Relaxed structures from a DFT study of Au on Zn's site in MgZn7Se8 (F-43m)

They can include metastable forms and reference structures, such as a clean host or a free molecule. Learned potentials proposed many of the starting structures, and made any amorphous part.

A periodic cell (AuMg4Se32Zn27, charge +2, atomic moments summing to 2.2 μB), relaxed in r2SCAN with forces of up to 0.12 eV/Å left:
64
Lattice="0 11.4043 0 -11.4043 0 0 0 0 11.4043" pbc="T T T"
Mg -0.01 0.016 0.006
Se -4.276 1.427 1.421
Se -9.853 1.458 1.443
Se -7.125 4.265 1.439
Se -1.467 4.339 1.38
Se -9.969 7.151 1.414
Se -7.127 9.98 1.414
Se -4.23 7.185 1.456
Se -1.452 9.958 1.46
Zn -5.699 2.855 2.838
Zn -8.491 5.758 2.797
Zn -0.013 8.555 2.843
Zn -2.914 11.343 2.829
Au -0.044 2.825 2.937
Zn -2.882 5.725 2.887
Zn -5.727 8.534 2.861
Zn -8.52 11.379 2.896
Se -7.135 1.463 4.237
Se -9.82 4.31 4.225
Se -1.457 7.171 4.236
Se -1.538 1.323 4.328
Se -4.276 4.273 4.279
Se -7.124 7.143 4.3
Se -4.26 9.912 4.25
Se -9.986 9.982 4.27
Zn -8.518 2.819 5.714
Zn -2.894 2.845 5.739
Zn -5.696 5.697 5.711
Mg -0.007 5.699 5.679
Zn -2.86 8.528 5.713
Zn -8.574 8.564 5.719
Mg -5.697 11.398 5.709
Zn -0.007 11.365 5.734
Se -9.982 1.435 7.113
Se -1.449 4.238 7.139
Se -7.127 4.285 7.13
Se -4.281 7.129 7.135
Se -9.955 7.161 7.149
Se -1.439 9.966 7.141
Se -4.253 1.449 7.19
Se -7.167 9.95 7.157
Zn -0.011 2.851 8.545
Zn -8.556 5.728 8.541
Zn -2.839 5.697 8.529
Zn -5.711 8.564 8.548
Zn -8.567 11.393 8.54
Zn -5.722 2.838 8.566
Zn -11.401 8.547 8.557
Zn -2.856 11.395 8.575
Se -1.452 1.47 9.941
Se -4.233 4.249 9.922
Se -7.161 7.176 9.933
Se -9.953 9.961 9.941
Se -7.135 1.413 9.977
Se -9.967 4.29 9.963
Se -1.431 7.135 9.971
Se -4.277 9.976 9.98
Zn -2.876 2.827 11.382
Zn -8.516 2.89 11.376
Zn -11.386 5.729 11.374
Mg -5.682 5.726 11.377
Zn -8.561 8.561 11.375
Zn -2.84 8.571 11.402
Zn -5.698 11.396 11.401

A periodic cell (AuMg8Se64Zn55, charge +1, atomic moments summing to 1.5 μB), relaxed in r2SCAN:
128
Lattice="-11.4043 0 11.4043 0 11.4043 11.4043 -11.4043 11.4043 0" pbc="T T T"
Zn -2.834 2.825 0.024
Mg -5.699 5.692 0.01
Zn -8.564 8.567 0.014
Mg -11.401 11.398 0.003
Zn -11.399 8.566 2.849
Zn -8.563 11.404 2.849
Zn -11.415 14.237 2.848
Zn -5.703 2.851 2.859
Zn -8.553 5.704 2.856
Zn -2.854 5.702 2.856
Zn -5.704 8.554 2.855
Se -4.278 4.273 4.281
Se -7.131 7.127 4.278
Se -9.979 9.975 4.28
Se -12.84 12.818 4.284
Zn -8.548 2.854 5.701
Zn -2.857 2.852 5.705
Mg -11.399 5.696 5.708
Zn -5.703 5.705 5.703
Mg -0.008 5.695 5.704
Zn -14.236 8.556 5.696
Zn -8.554 8.553 5.704
Zn -2.853 8.553 5.705
Mg -17.106 11.401 5.703
Zn -11.407 11.403 5.691
Mg -5.702 11.4 5.709
Zn -8.575 14.243 5.677
Se -7.127 4.274 7.129
Se -4.276 7.125 7.132
Se -12.826 9.982 7.138
Se -9.986 12.83 7.135
Se -9.946 7.16 7.161
Se -7.162 9.942 7.163
Se -15.65 12.858 7.16
Se -12.868 15.645 7.164
Zn -5.7 2.853 8.548
Zn -8.547 11.406 8.55
Zn -11.388 2.833 8.565
Zn -14.19 5.672 8.625
Zn -8.552 5.705 8.551
Zn -2.854 5.704 8.553
Zn -17.119 8.559 8.581
Zn -11.393 8.557 8.552
Zn -5.702 8.554 8.554
Zn -0.004 8.564 8.561
Zn -14.257 11.413 8.553
Zn -2.841 11.4 8.566
Zn -5.675 14.244 8.577
Zn -11.417 14.26 8.553
Zn -8.58 17.138 8.585
Se -7.16 7.16 9.945
Se -9.945 9.96 9.938
Se -12.861 12.862 9.947
Se -15.647 15.644 9.943
Se -9.972 4.269 9.976
Se -12.805 7.143 10.006
Se -15.676 9.983 9.986
Se -4.274 9.973 9.982
Se -18.528 12.821 9.969
Se -7.131 12.831 9.986
Se -9.988 15.674 9.99
Se -12.831 18.531 9.98
Zn -8.562 2.835 11.392
Zn -11.407 5.686 11.404
Mg -5.703 5.697 11.398
Zn -14.258 8.557 11.419
Zn -8.556 8.56 11.389
Zn -2.842 8.565 11.4
Zn -17.123 11.405 11.406
Mg -11.405 11.405 11.404
Zn -5.689 11.405 11.408
Zn -14.258 14.256 11.393
Zn -8.551 14.259 11.419
Zn -11.408 17.132 11.411
Se -12.83 4.266 12.842
Se -10.01 7.144 12.8
Se -18.536 9.978 12.838
Se -7.141 9.99 12.819
Se -15.681 12.83 12.827
Se -18.574 15.637 12.847
Se -12.823 15.668 12.822
Se -9.981 18.533 12.838
Se -15.651 7.16 12.869
Se -12.87 9.959 12.868
Se -4.276 12.815 12.851
Se -21.352 12.855 12.863
Se -9.951 12.866 12.862
Se -7.163 15.646 12.872
Se -15.644 18.562 12.857
Se -12.862 21.346 12.869
Zn -8.624 5.681 14.186
Zn -5.697 8.57 14.223
Zn -17.134 14.244 14.239
Zn -14.224 17.135 14.227
Zn -11.419 8.558 14.258
Zn -14.263 11.405 14.264
Zn -8.556 11.417 14.257
Zn -11.395 14.259 14.261
Zn -14.256 22.796 14.264
Se -21.366 15.635 15.643
Se -15.637 15.649 15.644
Se -9.944 15.646 15.65
Se -18.639 18.557 15.568
Se -12.855 18.561 15.65
Se -12.866 7.158 15.653
Se -15.651 9.943 15.652
Se -9.989 9.988 15.675
Se -12.827 12.83 15.681
Se -18.569 12.857 15.65
Se -7.159 12.859 15.652
Se -15.656 21.323 15.66
Zn -8.58 8.563 17.112
Zn -11.406 11.407 17.122
Zn -14.236 14.245 17.135
Au -17.123 17.225 17.096
Se -12.831 9.974 18.537
Se -9.965 12.821 18.531
Se -15.642 12.856 18.575
Se -18.572 15.644 18.58
Se -12.843 15.634 18.579
Se -15.583 18.537 18.638
Se -21.358 18.561 18.573
Se -18.557 21.328 18.558
Zn -19.954 22.8 19.955
Se -12.854 12.852 21.357
Se -15.631 15.625 21.38
Se -18.573 18.564 21.371
Se -21.347 21.346 21.351

A periodic cell (AuMg8Se64Zn55, charge -1), relaxed in r2SCAN:
128
Lattice="-11.4043 0 11.4043 0 11.4043 11.4043 -11.4043 11.4043 0" pbc="T T T"
Mg -11.403 11.403 0
Se -4.273 4.274 4.274
Se -7.128 7.13 4.274
Se -9.978 9.98 4.271
Se -12.827 12.828 4.272
Zn -5.701 5.703 5.702
Zn -14.258 8.548 5.728
Zn -8.558 8.56 5.705
Zn -11.409 11.4 5.704
Zn -8.559 14.247 5.721
Zn -14.25 14.252 5.704
Se -7.129 4.274 7.131
Se -4.273 7.13 7.13
Se -12.818 9.988 7.132
Se -9.998 12.808 7.132
Se -9.948 7.16 7.159
Se -7.16 9.949 7.161
Se -15.648 12.859 7.159
Se -12.859 15.647 7.161
Zn -14.257 5.729 8.549
Zn -17.079 8.549 8.549
Zn -8.557 5.707 8.559
Zn -11.409 8.557 8.557
Zn -5.704 8.56 8.559
Zn -14.252 11.4 8.557
Zn -8.558 11.408 8.558
Zn -5.72 14.248 8.562
Zn -17.103 14.252 8.557
Zn -11.402 14.251 8.558
Zn -14.249 17.106 8.557
Zn -8.559 17.086 8.562
Se -9.945 9.942 9.947
Se -12.861 12.858 9.948
Se -15.645 15.647 9.948
Se -9.978 4.272 9.981
Se -12.816 7.13 9.993
Se -7.157 7.159 9.951
Se -15.677 9.99 9.992
Se -4.271 9.979 9.981
Se -18.535 12.828 9.98
Se -7.132 12.808 10
Se -9.997 15.674 9.999
Se -12.827 18.536 9.98
Zn -11.404 5.708 11.404
Zn -14.251 8.558 11.4
Zn -8.556 8.556 11.41
Zn -17.103 11.404 11.403
Mg -11.403 11.4 11.405
Zn -5.705 11.4 11.411
Zn -19.951 14.263 11.412
Zn -14.251 14.251 11.408
Zn -8.558 14.25 11.404
Mg -17.104 17.104 11.421
Zn -11.408 17.105 11.409
Zn -14.26 19.954 11.413
Se -12.827 4.271 12.829
Se -9.991 7.129 12.817
Se -18.536 9.979 12.829
Se -7.132 9.988 12.82
Se -15.676 12.813 12.816
Se -4.271 12.827 12.829
Se -12.817 15.674 12.819
Se -9.979 18.536 12.829
Se -15.648 7.159 12.858
Se -12.862 9.943 12.864
Se -21.35 12.861 12.861
Se -9.947 12.857 12.863
Se -18.566 15.643 12.869
Se -7.16 15.647 12.861
Se -15.643 18.566 12.867
Se -12.86 21.351 12.862
Zn -17.103 8.56 14.25
Zn -14.249 5.707 14.25
Zn -8.549 5.727 14.256
Zn -11.398 8.558 14.252
Zn -5.723 8.552 14.257
Zn -19.951 11.414 14.26
Zn -14.249 11.41 14.251
Zn -8.556 11.4 14.254
Zn -22.8 14.263 14.26
Zn -17.079 14.26 14.258
Zn -11.407 14.25 14.252
Zn -5.704 14.251 14.251
Zn -14.257 17.083 14.26
Zn -8.557 17.106 14.25
Zn -11.411 19.954 14.261
Zn -14.259 22.803 14.261
Se -15.646 9.949 15.648
Se -18.565 12.867 15.645
Se -7.157 12.858 15.65
Se -21.342 15.643 15.645
Se -15.619 15.618 15.622
Se -9.947 15.647 15.647
Se -18.597 18.598 15.613
Se -12.864 18.566 15.645
Se -15.641 21.344 15.645
Se -12.856 7.158 15.651
Se -9.991 9.99 15.679
Se -12.814 12.813 15.678
Zn -14.249 8.559 17.104
Zn -8.549 8.553 17.083
Mg -17.105 11.419 17.107
Zn -11.403 11.404 17.104
Zn -14.255 14.26 17.082
Zn -8.557 14.251 17.104
Mg -22.79 17.104 17.107
Au -17.162 17.074 17.129
Mg -11.419 17.104 17.106
Mg -17.105 22.79 17.107
Se -12.828 9.979 18.538
Se -9.979 12.828 18.537
Se -15.644 12.867 18.567
Se -18.618 15.589 18.621
Se -12.867 15.643 18.569
Se -21.343 18.566 18.568
Se -15.622 18.586 18.589
Se -18.567 21.343 18.57
Zn -14.26 11.414 19.953
Zn -11.411 14.263 19.953
Zn -22.8 19.953 19.951
Zn -19.951 22.803 19.953
Se -15.644 15.644 21.345
Se -18.566 18.566 21.346
Se -12.859 12.861 21.353
Se -21.35 21.351 21.351
Zn -14.259 14.263 22.801
Mg -17.106 17.104 22.793
Zn -19.95 19.954 22.801

A periodic cell (AuMg8Se64Zn55, atomic moments summing to 0.7 μB), relaxed in r2SCAN:
128
Lattice="-11.4043 0 11.4043 0 11.4043 11.4043 -11.4043 11.4043 0" pbc="T T T"
Zn -8.551 5.702 2.848
Se -4.28 4.275 4.275
Se -7.127 7.125 4.273
Se -9.976 9.966 4.266
Se -12.837 12.829 4.271
Zn -8.548 2.853 5.699
Zn -2.857 2.851 5.702
Zn -5.702 5.705 5.702
Mg -0.003 5.695 5.699
Zn -14.228 8.587 5.7
Zn -8.552 8.551 5.701
Zn -2.85 8.554 5.702
Zn -11.406 11.401 5.69
Mg -5.701 11.396 5.704
Zn -8.587 14.21 5.682
Se -7.126 4.274 7.128
Se -4.275 7.126 7.13
Se -12.811 10.002 7.14
Se -9.999 12.813 7.138
Se -9.943 7.157 7.161
Se -7.16 9.938 7.165
Se -15.651 12.862 7.163
Se -12.872 15.648 7.164
Zn -19.947 11.404 8.547
Zn -11.392 2.845 8.558
Zn -5.7 2.855 8.553
Zn -14.233 5.717 8.559
Zn -8.548 5.706 8.555
Zn -2.856 5.704 8.558
Zn -17.09 8.575 8.552
Zn -11.399 8.556 8.556
Zn -5.701 8.551 8.56
Zn -14.257 11.412 8.559
Zn -8.555 11.398 8.556
Zn -2.835 11.386 8.57
Zn -5.687 14.218 8.57
Zn -11.422 14.25 8.555
Se -9.97 4.272 9.978
Se -12.814 7.135 9.995
Se -7.156 7.157 9.952
Se -9.946 9.948 9.951
Se -15.677 9.998 9.995
Se -4.272 9.965 9.988
Se -18.527 12.827 9.975
Se -7.14 12.819 9.992
Se -12.87 12.87 9.962
Se -15.65 15.649 9.95
Se -9.985 15.672 9.976
Se -12.829 18.528 9.981
Zn -11.402 5.705 11.402
Zn -14.264 8.553 11.399
Zn -8.554 8.556 11.404
Zn -17.108 11.411 11.406
Mg -11.41 11.401 11.406
Zn -5.701 11.406 11.402
Zn -19.952 14.254 11.404
Zn -14.263 14.261 11.41
Zn -8.559 14.255 11.409
Mg -17.107 17.103 11.416
Zn -11.409 17.112 11.408
Mg -5.703 17.095 11.391
Zn -14.256 19.952 11.415
Se -12.837 4.274 12.823
Se -9.997 7.137 12.818
Se -18.529 9.961 12.812
Se -7.143 10.004 12.814
Se -15.685 12.832 12.832
Se -4.277 12.833 12.825
Se -12.843 15.684 12.843
Se -9.967 18.526 12.816
Se -15.656 7.154 12.855
Se -12.876 9.952 12.862
Se -21.349 12.856 12.854
Se -9.962 12.872 12.861
Se -18.574 15.647 12.866
Se -7.163 15.644 12.86
Se -15.66 18.57 12.876
Se -12.86 21.346 12.86
Zn -11.409 2.85 14.243
Zn -8.573 5.721 14.248
Zn -17.105 8.551 14.249
Zn -11.418 8.557 14.247
Zn -5.725 8.587 14.246
Zn -19.96 11.388 14.233
Zn -8.562 11.418 14.249
Zn -2.854 11.408 14.246
Zn -11.396 19.956 14.239
Zn -14.259 5.705 14.25
Zn -14.264 11.405 14.252
Zn -17.136 14.241 14.251
Zn -11.406 14.262 14.258
Zn -5.704 14.255 14.253
Zn -14.281 17.126 14.274
Se -12.868 7.158 15.647
Se -15.648 9.939 15.645
Se -18.576 12.83 15.634
Se -7.162 12.862 15.645
Se -21.356 15.638 15.64
Se -9.941 15.646 15.645
Se -18.609 18.609 15.605
Se -12.86 18.563 15.644
Se -15.648 21.35 15.642
Se -10.004 10.001 15.665
Se -12.826 12.823 15.673
Se -15.666 15.601 15.674
Zn -8.574 8.583 17.088
Zn -11.408 11.41 17.11
Mg -5.7 11.402 17.102
Zn -14.239 14.228 17.131
Mg -11.404 17.101 17.106
Au -17.131 17.163 17.151
Se -12.821 9.965 18.536
Se -9.969 12.825 18.529
Se -15.632 12.831 18.579
Se -18.571 15.56 18.559
Se -12.854 15.637 18.569
Se -21.342 18.56 18.555
Se -15.585 18.612 18.597
Se -18.563 21.344 18.556
Zn -19.953 17.099 19.935
Zn -22.799 19.951 19.958
Se -15.645 15.645 21.334
Se -18.553 18.551 21.32
Se -21.34 21.344 21.342
Se -12.854 12.857 21.352
Zn -14.256 14.259 22.796
Zn -19.944 19.949 22.781
Mg -22.802 22.801 22.805

A periodic cell (AuMg4Se32Zn27, charge +1, net moment 2 μB), relaxed in HSE06:
64
Lattice="0 11.4043 0 -11.4043 0 0 0 0 11.4043" pbc="T T T"
Zn -8.562 2.842 0.001
Zn -0.007 5.691 0.001
Zn -5.713 11.397 0.001
Se -4.274 1.433 1.424
Se -7.152 4.251 1.438
Se -1.423 4.269 1.419
Se -9.971 7.13 1.423
Se -4.234 7.17 1.434
Se -7.135 9.981 1.418
Se -1.449 9.956 1.443
Se -9.949 1.455 1.46
Zn -8.552 0.005 2.849
Zn -2.842 0.004 2.837
Zn -5.736 2.841 2.833
Zn -11.4 2.852 2.85
Zn -8.563 5.667 2.832
Zn -2.811 5.744 2.806
Zn -11.4 8.562 2.835
Zn -5.661 8.594 2.806
Se -7.16 1.462 4.246
Se -9.941 4.243 4.247
Se -4.222 4.287 4.215
Se -7.117 7.182 4.214
Se -1.438 7.169 4.231
Se -4.235 9.965 4.231
Se -1.428 1.434 4.268
Se -9.971 9.976 4.268
Mg -5.693 0.009 5.69
Zn -8.592 2.81 5.703
Zn -2.838 2.841 5.73
Mg -11.395 5.711 5.69
Zn -8.563 8.566 5.728
Zn -2.813 8.591 5.657
Zn -0.007 11.397 5.707
Au -5.765 5.64 5.755
Se -9.999 1.403 7.136
Se -1.443 4.251 7.147
Se -4.223 7.18 7.114
Se -7.152 9.959 7.146
Se -1.423 9.98 7.129
Se -4.249 1.462 7.157
Se -7.217 4.186 7.217
Se -9.941 7.155 7.155
Zn -2.854 0.003 8.549
Zn -11.4 8.55 8.548
Zn -5.705 2.81 8.591
Zn -0.007 2.84 8.557
Zn -8.594 5.697 8.59
Zn -2.838 5.666 8.558
Zn -5.738 8.563 8.557
Zn -8.562 11.396 8.557
Se -1.465 1.454 9.945
Se -4.249 4.243 9.94
Se -7.161 7.153 9.939
Se -9.949 9.939 9.945
Se -7.141 1.404 9.994
Se -10 4.262 9.994
Se -1.428 7.13 9.965
Se -4.275 9.975 9.964
Mg -11.397 0.006 11.393
Zn -2.853 2.85 11.397
Mg -5.693 5.711 11.393
Zn -8.554 8.55 11.396
Zn -2.842 8.562 11.392

A periodic cell (AuMg4Se32Zn27, charge -1), relaxed in HSE06 with forces of up to 0.11 eV/Å left:
64
Lattice="0 11.4043 0 -11.4043 0 0 0 0 11.4043" pbc="T T T"
Zn -8.555 2.851 0.001
Se -9.955 1.45 1.449
Se -4.286 1.407 1.403
Se -7.158 4.248 1.444
Se -1.423 4.266 1.41
Se -9.998 7.12 1.404
Se -4.25 7.157 1.45
Se -7.141 9.982 1.41
Se -1.454 9.951 1.444
Zn -5.684 2.852 2.844
Zn -8.553 5.722 2.845
Zn -2.86 5.677 2.848
Zn -0.008 8.544 2.844
Zn -2.862 11.396 2.844
Zn -0.006 2.847 2.85
Zn -5.731 8.544 2.851
Zn -8.558 11.399 2.851
Se -7.163 1.455 4.233
Se -9.952 4.243 4.233
Se -4.228 4.224 4.211
Se -7.179 7.173 4.216
Se -1.459 7.155 4.237
Se -4.252 9.947 4.237
Se -1.419 1.408 4.265
Se -9.997 9.986 4.266
Mg -5.704 0.006 5.69
Zn -8.57 2.836 5.709
Zn -2.857 2.854 5.669
Au -5.771 5.622 5.732
Mg -11.399 5.702 5.69
Zn -8.55 8.547 5.668
Zn -2.866 8.54 5.716
Zn -0.013 11.391 5.696
Se -10 1.405 7.119
Se -1.456 4.246 7.144
Se -7.16 9.95 7.143
Se -1.425 9.98 7.122
Se -4.246 1.457 7.151
Se -7.224 4.184 7.208
Se -9.95 7.161 7.151
Se -4.239 7.167 7.157
Zn -0.011 2.848 8.54
Zn -2.864 5.721 8.535
Zn -5.685 8.542 8.534
Zn -0.008 8.543 8.547
Zn -8.558 11.395 8.54
Zn -2.864 11.398 8.546
Zn -5.728 2.837 8.558
Zn -8.57 5.68 8.558
Se -1.461 1.452 9.941
Se -4.249 4.242 9.939
Se -7.164 7.157 9.939
Se -9.953 9.945 9.942
Se -7.141 1.407 9.987
Se -9.999 4.266 9.987
Se -1.423 7.122 9.982
Se -4.284 9.983 9.982
Mg -0.001 0.001 11.393
Zn -2.865 2.844 11.397
Mg -5.704 5.703 11.393
Zn -0.014 5.686 11.4
Zn -8.561 8.541 11.397
Zn -2.859 8.547 11.4
Zn -5.721 11.39 11.4

A periodic cell (AuMg4Se32Zn27, net moment 1 μB), relaxed in HSE06 with forces of up to 0.13 eV/Å left:
64
Lattice="0 11.4043 0 -11.4043 0 0 0 0 11.4043" pbc="T T T"
Zn -8.546 2.86 0.02
Se -4.288 1.417 1.41
Se -1.427 4.262 1.407
Se -9.988 7.117 1.411
Se -1.464 9.941 1.425
Se -7.144 9.979 1.406
Se -9.949 1.456 1.454
Se -7.145 4.26 1.47
Se -4.255 7.15 1.458
Zn -2.835 5.693 2.832
Zn -5.712 8.57 2.832
Zn -0.004 8.556 2.828
Zn -2.849 11.401 2.827
Zn -8.554 0.005 2.851
Zn -11.401 2.851 2.851
Zn -5.689 2.856 2.866
Zn -8.548 5.715 2.867
Se -7.162 1.462 4.245
Se -9.943 4.243 4.245
Se -1.443 7.153 4.224
Se -4.251 9.962 4.224
Se -1.409 1.4 4.256
Se -4.175 4.229 4.254
Se -7.176 7.231 4.255
Se -10.004 9.995 4.256
Zn -2.843 8.562 5.649
Mg -5.702 0.006 5.691
Zn -8.581 2.824 5.72
Zn -2.818 2.805 5.701
Mg -11.399 5.703 5.692
Au -5.753 5.651 5.661
Zn -8.6 8.587 5.702
Zn -0.021 11.383 5.701
Se -10.008 1.397 7.13
Se -1.442 4.233 7.144
Se -4.257 7.149 7.096
Se -7.171 9.963 7.144
Se -1.447 9.958 7.121
Se -4.25 1.45 7.155
Se -7.199 4.205 7.193
Se -9.954 7.155 7.155
Zn -2.867 5.655 8.526
Zn -5.75 8.538 8.526
Zn -0.018 8.532 8.546
Zn -2.873 11.387 8.545
Zn -5.733 2.818 8.558
Zn -0.008 2.834 8.559
Zn -8.586 5.673 8.558
Zn -8.571 11.397 8.56
Se -1.473 1.439 9.94
Se -4.265 4.232 9.936
Se -7.172 7.139 9.936
Se -9.966 9.932 9.941
Se -7.147 1.409 9.994
Se -9.996 4.259 9.994
Se -1.455 7.108 9.956
Se -4.297 9.95 9.957
Mg -11.402 0.004 11.396
Zn -2.866 2.84 11.393
Mg -5.703 5.702 11.395
Zn -0.018 5.681 11.395
Zn -8.564 8.539 11.393
Zn -2.873 8.532 11.395
Zn -5.724 11.387 11.395

A periodic cell (AuMg4Se32Zn27, charge +3), relaxed in HSE06:
64
Lattice="0 11.4043 0 -11.4043 0 0 0 0 11.4043" pbc="T T T"
Zn -8.571 2.838 0.006
Zn -0.013 5.677 0.003
Zn -2.851 8.56 0.004
Zn -5.732 11.399 0.003
Se -4.276 1.433 1.43
Se -7.158 4.253 1.443
Se -1.431 4.266 1.424
Se -9.978 7.136 1.428
Se -4.245 7.166 1.438
Se -7.144 9.98 1.424
Se -1.453 9.959 1.446
Se -9.953 1.458 1.465
Zn -5.755 2.836 2.838
Zn -8.578 5.654 2.836
Zn -2.818 5.748 2.808
Zn -5.664 8.591 2.808
Zn -0.012 8.559 2.844
Zn -2.853 11.398 2.845
Zn -8.56 0.007 2.854
Zn 0 2.849 2.854
Se -4.235 4.295 4.22
Se -7.118 7.174 4.219
Se -1.448 7.166 4.236
Se -4.247 9.961 4.237
Se -1.438 1.435 4.269
Se -7.162 1.464 4.254
Se -9.949 4.248 4.254
Se -9.975 9.973 4.268
Mg -5.702 0 5.693
Zn -8.6 2.811 5.699
Zn -2.85 2.838 5.748
Au -5.737 5.673 5.727
Mg -0.008 5.709 5.692
Zn -8.573 8.559 5.746
Zn -2.823 8.587 5.656
Zn -0.012 11.398 5.724
Se -9.999 1.411 7.138
Se -4.234 7.175 7.118
Se -7.158 9.958 7.149
Se -1.434 9.978 7.135
Se -4.262 1.463 7.155
Se -7.179 4.231 7.177
Se -1.452 4.252 7.15
Se -9.948 7.148 7.154
Zn -2.862 0.006 8.553
Zn -5.708 2.808 8.596
Zn -0.012 2.839 8.563
Zn -8.603 5.702 8.595
Zn -2.847 5.653 8.571
Zn -0.001 8.548 8.552
Zn -5.756 8.563 8.569
Zn -8.571 11.396 8.562
Se -1.471 1.458 9.944
Se -4.262 4.246 9.943
Se -7.164 7.149 9.941
Se -9.954 9.939 9.943
Se -7.147 1.409 9.994
Se -10.001 4.263 9.994
Se -1.437 7.136 9.97
Se -4.275 9.974 9.969
Mg 0 0.006 11.396
Zn -2.862 2.847 11.397
Mg -5.702 5.71 11.402
Zn -8.563 8.55 11.395

A periodic cell (AuMg4Se32Zn27, charge +2, net moment 3 μB), relaxed in HSE06:
64
Lattice="0 11.4043 0 -11.4043 0 0 0 0 11.4043" pbc="T T T"
Zn -2.847 8.556 0.012
Se -4.268 1.421 1.419
Se -7.154 4.249 1.438
Se -1.43 4.27 1.42
Se -9.983 7.136 1.419
Se -7.134 9.974 1.42
Se -1.45 9.953 1.448
Se -9.945 1.458 1.452
Se -4.247 7.156 1.456
Zn -5.76 2.803 2.803
Zn -0.011 2.837 2.836
Zn -8.6 5.644 2.803
Zn -2.822 5.734 2.817
Zn -5.669 8.582 2.817
Zn -0.01 8.555 2.841
Zn -8.566 11.393 2.836
Zn -2.849 11.393 2.841
Se -7.163 1.438 4.231
Se -9.965 4.241 4.231
Se -4.242 4.204 4.234
Se -7.2 7.162 4.234
Se -1.461 7.158 4.24
Se -4.246 9.942 4.24
Se -1.427 1.419 4.264
Se -9.985 9.977 4.264
Zn -8.597 2.807 5.631
Zn -11.402 0.001 5.712
Au -5.657 5.747 5.673
Mg -0.001 5.708 5.689
Zn -2.814 8.59 5.666
Mg -5.696 11.403 5.689
Zn -2.811 2.803 5.755
Zn -8.601 8.592 5.755
Se -9.968 1.436 7.127
Se -7.14 4.263 7.127
Se -1.422 9.982 7.134
Se -4.242 1.44 7.158
Se -1.445 4.249 7.151
Se -9.964 7.161 7.158
Se -4.227 7.177 7.204
Se -7.155 9.959 7.151
Zn -8.56 0 8.555
Zn -5.65 2.81 8.585
Zn 0.001 2.844 8.554
Zn -2.804 5.65 8.598
Zn -8.593 5.754 8.585
Zn -5.754 8.6 8.597
Zn -0.002 8.561 8.562
Zn -2.843 11.402 8.562
Se -1.455 1.461 9.941
Se -4.243 4.243 9.95
Se -7.161 7.161 9.95
Se -9.943 9.949 9.941
Se -7.133 1.435 9.966
Se -9.969 4.271 9.966
Se -1.422 7.138 9.986
Se -4.266 9.982 9.986
Mg -11.398 0.005 11.393
Zn -5.72 0.002 11.401
Zn -8.56 2.844 11.401
Zn -2.848 2.843 11.399
Zn -11.401 5.684 11.401
Mg -5.694 5.71 11.396
Zn -8.561 8.556 11.399

A periodic cell (AuMg4Se32Zn27, charge +3), relaxed in DD-RSH-CAM:
64
Lattice="0 11.4043 0 -11.4043 0 0 0 0 11.4043" pbc="T T T"
Zn -8.57 2.839 0.004
Zn -0.014 5.677 0.004
Zn -2.852 8.559 0.006
Zn -5.733 11.397 0.005
Se -4.275 1.435 1.433
Se -7.15 4.26 1.432
Se -1.435 4.263 1.427
Se -9.976 7.136 1.431
Se -4.253 7.158 1.43
Se -7.147 9.976 1.427
Se -1.445 9.967 1.438
Se -9.959 1.451 1.458
Zn -5.763 2.838 2.839
Zn -8.577 5.646 2.836
Zn -2.816 5.756 2.805
Zn -5.656 8.593 2.806
Zn -0.014 8.559 2.844
Zn -2.853 11.396 2.846
Zn -8.56 0.009 2.855
Zn -11.402 2.849 2.855
Se -4.235 4.301 4.221
Se -7.112 7.172 4.219
Se -1.44 7.158 4.244
Se -4.255 9.97 4.245
Se -1.442 1.438 4.269
Se -7.156 1.457 4.264
Se -9.955 4.254 4.264
Se -9.972 9.97 4.268
Zn -2.822 8.589 5.648
Mg -5.701 0.002 5.693
Zn -8.6 2.812 5.702
Au -5.734 5.676 5.724
Mg -0.006 5.71 5.692
Zn -0.013 11.397 5.724
Zn -2.852 2.84 5.755
Zn -8.571 8.558 5.753
Se -10 1.41 7.137
Se -4.272 1.457 7.149
Se -1.441 4.26 7.143
Se -9.954 7.138 7.149
Se -4.235 7.173 7.113
Se -7.15 9.968 7.141
Se -1.437 9.974 7.137
Se -7.172 4.239 7.17
Zn -2.863 0.008 8.552
Zn -5.711 2.808 8.596
Zn -0.01 2.839 8.562
Zn -2.848 5.645 8.57
Zn -8.603 5.7 8.596
Zn -11.403 8.547 8.551
Zn -5.763 8.562 8.567
Zn -8.571 11.397 8.562
Se -4.272 4.252 9.95
Se -7.159 7.14 9.948
Se -7.147 1.408 9.995
Se -1.465 1.451 9.951
Se -10.002 4.263 9.996
Se -1.44 7.136 9.967
Se -9.961 9.946 9.95
Se -4.274 9.971 9.967
Mg -11.403 0.008 11.395
Zn -2.863 2.848 11.395
Mg -5.702 5.71 11.4
Zn -8.562 8.549 11.393
